formula, symmetry, method, d_min(Zr–any atom) [Å]
Zr2N2O, "C2/m, monoclinic", DFT (PBEsol), 2.063
ordered Hf0.5Zr0.5O2, "P2_1/c, monoclinic", DFT (PBEsol), 2.092
m-ZrO2, -, DFT (PBEsol), 2.052
ZrSe2, "P2_1/c, monoclinic", DFT (PBEsol), 2.605